[AM05] MnCo2Ge [Fm-3m], As substituting for Mn, 25% As: DOS near EF (about ±0.4 eV) = 0.562 states/eV per atom, near-EF spin polarization = 4.08 %, total spin moment per cell = 18.01 μB, maximum local spin moment = 3.108 μB
[SevenNet-l3i5 (machine-learned potential)] V₆AlSn [Pm3̄]: excess enthalpy over a mechanical mixture of Pm3̄n V₃Sn and Pm3̄n V₃Al = -9.664 meV per atom
[optB88-vdW] SrBiAs [Cmcm], (001) surface, 6.5 Å film: calculated bandgap = 0.00 eV
[MVS] Cs₆OTe₂ [P3̄], I_Te defect, 1 in 6: maximum local spin moment = 0.009 μB
[HSEsol] MgAg₂SiS₄ [I4̄2m], (100) surface, 5.5 Å film: E_vac − E_CBM = 3.13 eV
[HSE06] CaTiIr2Ge [I-4m2], neutral Ti vacancy, 25-atom cell, from the pure elements (remark: doubtful: it includes the strain energy of another functional's geometry): E_form = 2.91 eV
[r2SCAN+D3(BJ)] Ba₂Si [Pnma], (001) surface, 14.9 Å film: valence band maximum below the vacuum level = 2.01 eV
[r2SCAN+D3(BJ)-ATM+SOC] Nb₃S₄ [P3̄m1], free-standing 2D crystal, 1 layer: DOS near EF (about ±0.2 eV) = 0.259 states/eV per atom
[r²SCAN] RuNi₃Al₄ [Cmmm], Cu_Ru defect, 1 in 4: unit-cell parameter a = 5.763 Å, unit-cell parameter b = 8.221 Å, cell length c = 4.097 Å, average nearest-neighbor distance at the 14-coordinate dopant site = 2.669 Å, relative variation of the volume per atom = -0.382 %
[PBEsol+D3] BaZn₂Si₂ [I4/mmm], (100) surface, 4.4 Å film: DOS near EF (about ±0.2 eV) = 0.382 states/eV per atom
[PBEsol] V₅Ru₆Zn [Cmmm]: E_form = -0.27 eV per atom
[r2SCAN+D3(BJ)] InGa₃S₄ [Cm]: average electron effective mass = 0.21 m₀